Relaxed structures from a DFT study of a Ga vacancy near the interface of pseudomorphic Al0.25Ga0.75N on GaN(0001)

They can include metastable forms and reference structures, such as a clean host or a free molecule. Learned potentials proposed many of the starting structures, and made any amorphous part.

A periodic cell (Al40Ga279N320, charge +1), relaxed in HSE06:
639
Lattice="12.7344 11.0283 0 -12.7344 11.0283 0 0 0 25.7721" pbc="T T T"
N -0.001 1.839 0.711
N -4.778 4.594 0.711
N -1.591 4.593 0.71
N 1.589 4.592 0.709
N 4.776 4.593 0.71
N -6.368 7.352 0.667
N -3.185 7.354 0.71
N -0.002 7.352 0.667
N 3.183 7.354 0.711
N 6.367 7.352 0.666
N -11.142 10.108 0.711
N -7.962 10.108 0.711
N -4.776 10.109 0.71
N -1.596 10.108 0.712
N 1.593 10.108 0.714
N 4.773 10.108 0.711
N 7.961 10.108 0.71
N 11.14 10.108 0.711
N -9.552 12.865 0.666
N -6.369 12.868 0.711
N -3.186 12.867 0.666
N -0.001 12.87 0.712
N 3.183 12.867 0.667
N 6.368 12.87 0.709
N 9.55 12.866 0.666
N -4.779 15.622 0.711
N -1.592 15.623 0.711
N 1.589 15.624 0.71
N 4.777 15.623 0.71
N -3.185 18.383 0.711
N -0.001 18.381 0.667
N 3.183 18.383 0.711
Ga -3.185 3.67 1.332
Ga -0.001 3.674 1.344
Ga 3.183 3.669 1.331
Ga -4.782 6.436 1.332
Ga -1.59 6.434 1.329
Ga 1.586 6.432 1.326
Ga 4.782 6.434 1.329
Ga -9.552 9.19 1.345
Ga -6.369 9.185 1.332
Ga -3.187 9.189 1.342
Ga -0.002 9.184 1.328
Ga 3.184 9.189 1.341
Ga 6.369 9.184 1.329
Ga 9.551 9.19 1.345
Ga -11.139 11.949 1.332
Ga -7.965 11.949 1.332
Ga 11.137 11.949 1.332
Ga -4.773 11.95 1.331
Ga -1.6 11.952 1.327
Ga 1.596 11.952 1.328
Ga 4.772 11.952 1.326
Ga 7.964 11.95 1.331
Ga -6.368 14.703 1.345
Ga -3.185 14.7 1.331
Ga -0.001 14.708 1.342
Ga 3.183 14.702 1.329
Ga 6.367 14.705 1.344
Ga -4.78 17.464 1.332
Ga -1.588 17.465 1.332
Ga 1.586 17.466 1.332
Ga 4.779 17.465 1.332
Ga -0.001 20.213 1.332
N -3.185 3.673 3.291
N -0.001 3.674 3.299
N 3.183 3.672 3.291
N -4.778 6.434 3.292
N -1.594 6.432 3.289
N 1.589 6.429 3.285
N 4.779 6.432 3.288
N -9.552 9.19 3.299
N -6.369 9.188 3.291
N -3.188 9.189 3.297
N -0.002 9.187 3.294
N 3.184 9.189 3.302
N 6.37 9.187 3.288
N 9.551 9.19 3.299
N -11.142 11.947 3.291
N -7.962 11.948 3.291
N -4.775 11.948 3.291
N 7.961 11.948 3.291
N 11.14 11.948 3.291
N -1.598 11.951 3.286
N 1.593 11.95 3.294
N 4.777 11.951 3.285
N -6.368 14.703 3.299
N -3.185 14.703 3.291
N -0.001 14.708 3.297
N 3.183 14.706 3.289
N 6.367 14.706 3.299
N -4.778 17.462 3.291
N -1.591 17.463 3.291
N 1.589 17.463 3.292
N 4.777 17.464 3.291
N -0.001 20.216 3.291
Ga -0.001 1.835 3.925
Ga -4.774 4.596 3.925
Ga -1.594 4.593 3.924
Ga 1.592 4.59 3.924
Ga 4.774 4.592 3.924
Ga -0.002 7.343 3.915
Ga 3.184 7.342 3.911
Ga -6.368 7.353 3.929
Ga -3.186 7.35 3.924
Ga 6.367 7.351 3.927
Ga -11.144 10.109 3.926
Ga -7.96 10.109 3.926
Ga -4.78 10.11 3.924
Ga -1.6 10.113 3.913
Ga 1.59 10.11 3.906
Ga 4.784 10.114 3.911
Ga 7.96 10.11 3.924
Ga 11.144 10.109 3.926
Ga -9.552 12.864 3.929
Ga -6.37 12.864 3.925
Ga -3.188 12.868 3.927
Ga -0.008 12.871 3.913
Ga 3.19 12.872 3.915
Ga 6.37 12.868 3.924
Ga 9.552 12.866 3.928
Ga -4.776 15.624 3.925
Ga -1.595 15.626 3.925
Ga 1.592 15.626 3.925
Ga 4.775 15.627 3.924
Ga -3.184 18.38 3.925
Ga -0.001 18.381 3.929
Ga 3.183 18.38 3.926
N -0.001 1.836 5.884
N -4.774 4.596 5.884
N -1.592 4.593 5.884
N 1.591 4.592 5.884
N 4.774 4.593 5.884
N 0.001 7.344 5.874
N 3.181 7.343 5.871
N -6.367 7.353 5.886
N -3.182 7.353 5.886
N 6.364 7.353 5.887
N -11.144 10.108 5.884
N -7.96 10.109 5.884
N -4.777 10.11 5.884
N -1.597 10.115 5.873
N 1.592 10.109 5.894
N 4.782 10.116 5.871
N 7.959 10.11 5.883
N 11.143 10.109 5.884
N -9.552 12.864 5.886
N -6.369 12.865 5.884
N -3.187 12.868 5.887
N -0.008 12.868 5.873
N 3.191 12.869 5.874
N 6.369 12.868 5.884
N 9.551 12.866 5.886
N -4.778 15.624 5.884
N -1.595 15.624 5.884
N 1.591 15.622 5.886
N 4.776 15.625 5.884
N -3.186 18.38 5.884
N -0.001 18.38 5.886
N 3.183 18.379 5.885
Ga -3.184 3.675 6.518
Ga -0.002 3.672 6.518
Ga 3.183 3.672 6.518
Ga -4.776 6.434 6.519
Ga -1.594 6.429 6.515
Ga 1.591 6.426 6.511
Ga 4.775 6.428 6.514
Ga -9.552 9.19 6.519
Ga -6.37 9.191 6.518
Ga -3.188 9.191 6.515
Ga -0.005 9.187 6.464
Ga 3.189 9.187 6.461
Ga 6.371 9.191 6.514
Ga 9.552 9.19 6.518
Ga -11.144 11.945 6.519
Ga -7.961 11.945 6.519
Ga -4.78 11.947 6.518
Ga 7.961 11.947 6.517
Ga 11.143 11.945 6.519
Ga -1.597 11.95 6.512
Ga 1.592 11.953 6.464
Ga 4.78 11.951 6.511
Ga -6.368 14.703 6.518
Ga -3.187 14.707 6.518
Ga -0.003 14.708 6.515
Ga 3.186 14.709 6.515
Ga 6.369 14.707 6.517
Ga -4.776 17.462 6.519
Ga -1.593 17.463 6.518
Ga 1.591 17.462 6.519
Ga 4.775 17.464 6.518
Ga 0 20.218 6.519
N -0.21 9.068 8.399
N 3.394 9.068 8.396
N 1.592 12.191 8.399
N -3.187 3.673 8.476
N -0.002 3.671 8.479
N 3.184 3.672 8.476
N -4.775 6.434 8.477
N -1.599 6.421 8.476
N 1.591 6.42 8.476
N 4.78 6.422 8.475
N -9.553 9.19 8.478
N -6.372 9.191 8.475
N -3.195 9.19 8.479
N 6.378 9.191 8.475
N 9.553 9.19 8.477
N -11.144 11.945 8.476
N -7.96 11.945 8.476
N -4.78 11.947 8.476
N 7.961 11.947 8.476
N 11.142 11.945 8.476
N -1.602 11.953 8.477
N 4.785 11.954 8.476
N -6.366 14.701 8.478
N -3.187 14.708 8.476
N -0.007 14.715 8.479
N 3.189 14.717 8.476
N 6.369 14.708 8.479
N -4.777 17.463 8.476
N -1.594 17.466 8.476
N 1.591 17.462 8.477
N 4.776 17.466 8.476
N 0 20.218 8.476
Ga 0 1.83 9.114
Ga -4.772 4.598 9.115
Ga -1.598 4.58 9.116
Ga 1.592 4.575 9.116
Ga 4.777 4.581 9.115
Ga -3.187 7.349 9.115
Ga 0.003 7.292 9.137
Ga 3.178 7.292 9.137
Ga -6.367 7.355 9.112
Ga 6.369 7.351 9.112
Ga -11.145 10.108 9.114
Ga -7.963 10.109 9.114
Ga -4.792 10.113 9.116
Ga -1.639 10.143 9.14
Ga 4.824 10.144 9.137
Ga 7.972 10.113 9.115
Ga 11.147 10.109 9.114
Ga -9.552 12.86 9.112
Ga -6.372 12.863 9.115
Ga -3.201 12.876 9.114
Ga -0.053 12.891 9.14
Ga 3.237 12.894 9.137
Ga 6.384 12.876 9.116
Ga 9.554 12.864 9.112
Ga -4.778 15.626 9.114
Ga -1.604 15.636 9.115
Ga 1.592 15.63 9.115
Ga 4.784 15.637 9.115
Ga -3.185 18.382 9.114
Ga -0.001 18.382 9.112
Ga 3.182 18.381 9.114
N -0.001 1.834 11.071
N -4.772 4.597 11.072
N -1.595 4.592 11.072
N 1.593 4.596 11.073
N 4.772 4.592 11.071
N -3.184 7.35 11.072
N -0.002 7.342 11.074
N 3.182 7.339 11.077
N -6.367 7.354 11.066
N 6.364 7.353 11.066
N -11.146 10.11 11.071
N -7.959 10.111 11.071
N -4.783 10.112 11.072
N -1.6 10.116 11.079
N 4.786 10.117 11.077
N 7.959 10.112 11.071
N 11.145 10.11 11.071
N -9.552 12.865 11.066
N -6.369 12.863 11.071
N -3.186 12.867 11.068
N -0.011 12.87 11.079
N 3.191 12.873 11.074
N 6.367 12.865 11.073
N 9.55 12.865 11.066
N -4.776 15.625 11.071
N -1.599 15.628 11.072
N 1.593 15.624 11.072
N 4.776 15.628 11.072
N -3.186 18.379 11.071
N -0.002 18.38 11.066
N 3.183 18.378 11.071
N 1.586 10.112 11.333
Ga -3.186 3.67 11.713
Ga -0.002 3.671 11.703
Ga 3.183 3.669 11.714
Ga -4.781 6.434 11.713
Ga -1.602 6.422 11.719
Ga 1.588 6.424 11.729
Ga 4.787 6.422 11.717
Ga -9.553 9.191 11.7
Ga -6.373 9.188 11.713
Ga -3.201 9.187 11.707
Ga -0.055 9.158 11.73
Ga 3.234 9.161 11.712
Ga 6.382 9.185 11.717
Ga 9.554 9.191 11.701
Ga -11.142 11.946 11.712
Ga -7.963 11.947 11.712
Ga -4.778 11.949 11.715
Ga 7.963 11.949 11.714
Ga 11.141 11.947 11.712
Ga -1.604 11.954 11.73
Ga 1.592 12.011 11.73
Ga 4.781 11.954 11.729
Ga -6.367 14.701 11.702
Ga -3.188 14.705 11.714
Ga -0.006 14.721 11.707
Ga 3.188 14.719 11.718
Ga 6.369 14.707 11.703
Ga -4.776 17.462 11.712
Ga -1.592 17.467 11.713
Ga 1.589 17.467 11.712
Ga 4.777 17.467 11.713
Ga 0 20.217 11.712
N -0.001 3.676 13.649
N -9.552 9.19 13.647
N -3.187 9.19 13.65
N 9.55 9.191 13.648
N -6.368 14.704 13.648
N -0.003 14.707 13.65
N 6.366 14.705 13.649
N -3.185 3.641 13.672
N 3.182 3.641 13.672
N -1.564 6.449 13.674
N 1.56 6.449 13.679
N 4.804 6.449 13.673
N -4.807 6.451 13.671
N -6.369 9.156 13.671
N -0.011 9.151 13.684
N 3.188 9.187 13.655
N 6.367 9.156 13.673
N -11.114 11.964 13.671
N -7.99 11.965 13.671
N -4.747 11.965 13.672
N -1.625 11.966 13.68
N 1.62 11.975 13.684
N 4.745 11.966 13.679
N 7.988 11.965 13.672
N 11.111 11.964 13.671
N -3.185 14.67 13.672
N 3.183 14.672 13.674
N -4.807 17.479 13.671
N -1.564 17.48 13.671
N 1.56 17.479 13.671
N 4.805 17.48 13.671
N -0.001 20.184 13.671
Ga -0.001 1.838 14.291
Ga -4.777 4.595 14.292
Ga -1.592 4.59 14.293
Ga 1.589 4.588 14.295
Ga 4.776 4.591 14.293
Al -0.004 7.344 14.288
Ga 3.184 7.347 14.3
Al -6.369 7.353 14.277
Ga -3.187 7.353 14.294
Al 6.367 7.351 14.279
Ga -11.142 10.108 14.29
Ga -7.963 10.108 14.291
Ga -4.779 10.109 14.293
Ga -1.604 10.111 14.303
Ga 1.591 10.109 14.293
Ga 4.78 10.111 14.3
Ga 7.963 10.109 14.293
Ga 11.141 10.108 14.29
Al -9.552 12.865 14.277
Ga -6.37 12.868 14.292
Al -3.19 12.869 14.282
Ga -0.008 12.876 14.303
Al 3.188 12.873 14.287
Ga 6.371 12.871 14.296
Al 9.551 12.866 14.277
Ga -4.779 15.623 14.292
Ga -1.594 15.626 14.293
Ga 1.589 15.626 14.294
Ga 4.778 15.626 14.293
Ga -3.185 18.383 14.291
Al -0.001 18.382 14.276
Ga 3.182 18.384 14.29
N -0.001 1.873 16.245
N -4.807 4.578 16.246
N -1.563 4.577 16.247
N 1.56 4.577 16.248
N 4.804 4.578 16.246
N -6.368 7.352 16.17
N -3.185 7.388 16.247
N -0.002 7.351 16.176
N 3.182 7.387 16.249
N 6.365 7.353 16.171
N -11.114 10.092 16.245
N -7.991 10.092 16.245
N -4.747 10.092 16.247
N 1.621 10.092 16.244
N 4.744 10.092 16.249
N 7.988 10.092 16.246
N 11.111 10.092 16.245
N -9.552 12.866 16.17
N -6.369 12.901 16.245
N -3.186 12.867 16.173
N 3.183 12.868 16.176
N 6.366 12.902 16.248
N 9.549 12.866 16.17
N -4.807 15.606 16.245
N -1.563 15.606 16.247
N 1.56 15.606 16.247
N 4.805 15.606 16.247
N -3.185 18.416 16.245
N -0.001 18.38 16.17
N 3.182 18.415 16.245
N -1.625 10.093 16.251
N -0.002 12.902 16.251
Al -0.002 3.675 16.848
Al -9.552 9.191 16.846
Al 3.182 9.191 16.85
Al 9.55 9.19 16.847
Al -6.368 14.704 16.847
Al 6.366 14.706 16.848
Ga -0.001 20.21 16.85
Ga -3.185 3.667 16.852
Ga 3.183 3.666 16.852
Ga -4.785 6.437 16.852
Ga -1.588 6.436 16.855
Ga 1.583 6.435 16.856
Ga 4.783 6.436 16.854
Ga -6.37 9.182 16.851
Al -3.187 9.19 16.851
Ga -0.002 9.182 16.855
Ga 6.368 9.181 16.854
Ga -11.137 11.951 16.85
Ga -7.968 11.951 16.851
Ga -4.771 11.952 16.853
Ga -1.603 11.953 16.857
Ga 1.598 11.952 16.855
Ga 4.768 11.953 16.856
Ga 7.966 11.952 16.853
Ga 11.134 11.951 16.851
Ga -3.186 14.697 16.853
Al -0.002 14.707 16.85
Ga 3.183 14.699 16.855
Ga -4.783 17.466 16.852
Ga -1.586 17.467 16.851
Ga 1.583 17.467 16.851
Ga 4.781 17.467 16.851
N -0.001 3.676 18.738
N -9.552 9.19 18.737
N -3.185 9.19 18.74
N 3.182 9.191 18.739
N 9.549 9.19 18.738
N -6.369 14.705 18.738
N -0.001 14.705 18.74
N 6.366 14.705 18.739
N -3.185 3.639 18.807
N 3.182 3.639 18.807
N -4.809 6.452 18.807
N -1.561 6.452 18.808
N 1.558 6.452 18.809
N 4.806 6.452 18.808
N -6.369 9.153 18.806
N -0.001 9.153 18.808
N 6.366 9.153 18.808
N -11.111 11.966 18.806
N -7.993 11.966 18.806
N -4.744 11.966 18.807
N -1.626 11.966 18.81
N 1.623 11.966 18.808
N 4.742 11.966 18.809
N 7.99 11.966 18.807
N 11.109 11.966 18.806
N -3.185 14.667 18.807
N 3.182 14.668 18.808
N -4.809 17.48 18.806
N -1.561 17.481 18.806
N 1.558 17.48 18.806
N 4.807 17.48 18.806
N -0.001 20.181 18.805
Ga -0.001 1.845 19.411
Ga -4.783 4.591 19.412
Ga -1.586 4.59 19.413
Ga 1.584 4.59 19.413
Ga 4.781 4.591 19.412
Al -6.369 7.353 19.41
Ga -3.186 7.36 19.413
Al -0.002 7.352 19.412
Ga 3.183 7.36 19.413
Al 6.366 7.352 19.412
Ga -11.137 10.105 19.411
Ga -7.968 10.105 19.411
Ga -4.771 10.106 19.413
Ga -1.601 10.105 19.414
Ga 1.597 10.106 19.415
Ga 4.768 10.105 19.414
Ga 7.965 10.105 19.412
Ga 11.135 10.105 19.411
Al -9.552 12.866 19.41
Ga -6.369 12.874 19.412
Al -3.186 12.867 19.412
Ga -0.001 12.875 19.414
Al 3.182 12.867 19.412
Ga 6.367 12.875 19.413
Al 9.55 12.866 19.41
Ga -4.784 15.62 19.412
Ga -1.587 15.621 19.413
Ga 1.584 15.621 19.413
Ga 4.781 15.62 19.413
Ga -3.185 18.389 19.411
Al -0.001 18.381 19.41
Ga 3.182 18.389 19.411
N -6.368 7.352 21.299
N -0.001 7.352 21.301
N 6.366 7.352 21.3
N -9.552 12.866 21.299
N -3.185 12.867 21.3
N 3.182 12.867 21.301
N 9.55 12.866 21.299
N -0.001 18.381 21.299
N -0.001 1.875 21.368
N -4.809 4.577 21.369
N -1.561 4.576 21.369
N 1.558 4.576 21.369
N 4.806 4.577 21.369
N -3.185 7.389 21.37
N 3.182 7.39 21.37
N -11.112 10.091 21.368
N -7.993 10.091 21.368
N -4.745 10.091 21.369
N -1.625 10.091 21.37
N 1.623 10.091 21.371
N 4.742 10.091 21.37
N 7.99 10.091 21.369
N 11.109 10.091 21.368
N -6.369 12.904 21.368
N -0.001 12.904 21.37
N 6.366 12.904 21.369
N -4.809 15.605 21.369
N -1.561 15.605 21.369
N 1.558 15.605 21.369
N 4.807 15.605 21.369
N -3.185 18.418 21.368
N 3.182 18.418 21.368
Ga -3.185 3.667 21.972
Al -0.001 3.675 21.973
Ga 3.183 3.667 21.971
Ga -4.785 6.437 21.972
Ga -1.586 6.437 21.972
Ga 1.583 6.437 21.972
Ga 4.782 6.437 21.972
Al -9.552 9.191 21.972
Ga -6.369 9.182 21.972
Al -3.186 9.19 21.973
Ga -0.001 9.181 21.973
Al 3.183 9.19 21.974
Ga 6.367 9.181 21.972
Al 9.55 9.19 21.972
Ga -11.136 11.951 21.971
Ga -7.968 11.951 21.971
Ga -4.77 11.952 21.972
Ga -1.601 11.952 21.973
Ga 1.598 11.952 21.973
Ga 4.767 11.952 21.972
Ga 7.966 11.952 21.971
Ga 11.134 11.951 21.971
Al -6.368 14.704 21.973
Ga -3.185 14.696 21.972
Al -0.001 14.705 21.973
Ga 3.183 14.697 21.972
Al 6.366 14.705 21.973
Ga -4.784 17.466 21.972
Ga -1.585 17.466 21.972
Ga 1.583 17.467 21.971
Ga 4.781 17.466 21.972
Ga -0.001 20.21 21.971
N -3.185 3.636 23.928
N 3.183 3.636 23.928
N -0.001 3.675 23.866
N -4.811 6.453 23.928
N -1.559 6.453 23.929
N 1.556 6.453 23.93
N 4.809 6.453 23.929
N -9.552 9.19 23.866
N -6.369 9.151 23.928
N -3.185 9.19 23.867
N -0.001 9.151 23.93
N 3.182 9.19 23.868
N 6.367 9.151 23.929
N 9.55 9.19 23.866
N -11.109 11.967 23.928
N -7.994 11.967 23.928
N -4.743 11.967 23.928
N -1.627 11.967 23.93
N 1.625 11.967 23.93
N 4.74 11.967 23.93
N 7.993 11.967 23.928
N 11.107 11.967 23.928
N -6.368 14.704 23.866
N -3.185 14.665 23.928
N -0.001 14.705 23.867
N 3.183 14.665 23.929
N 6.366 14.705 23.866
N -4.81 17.481 23.928
N -1.559 17.482 23.928
N 1.556 17.482 23.928
N 4.808 17.482 23.928
N -0.001 20.179 23.928
Ga -0.001 1.842 24.529
Ga -4.781 4.593 24.529
Ga -1.589 4.591 24.528
Ga 1.586 4.591 24.527
Ga 4.779 4.591 24.528
Al -6.369 7.353 24.538
Ga -3.186 7.357 24.528
Al -0.002 7.351 24.538
Ga 3.183 7.356 24.528
Al 6.367 7.352 24.537
Ga -11.139 10.107 24.529
Ga -7.965 10.107 24.529
Ga -4.773 10.107 24.528
Ga -1.598 10.107 24.528
Ga 1.595 10.107 24.529
Ga 4.771 10.107 24.528
Ga 7.963 10.107 24.528
Ga 11.138 10.107 24.529
Al -9.552 12.865 24.538
Ga -6.369 12.871 24.529
Al -3.186 12.867 24.537
Ga -0.001 12.872 24.528
Al 3.183 12.867 24.538
Ga 6.368 12.872 24.527
Al 9.55 12.866 24.538
Ga -4.781 15.621 24.529
Ga -1.589 15.622 24.528
Ga 1.586 15.622 24.528
Ga 4.779 15.622 24.528
Ga -3.184 18.386 24.529
Al -0.001 18.381 24.538
Ga 3.182 18.386 24.529
